At the DFT (PBEsol) level, CaCdCu$_{4}$O$_{6}$ [No. 25] ((100) in-plane biaxial strain of +1.5%) shows a volume of 12.2 Å³ per atom.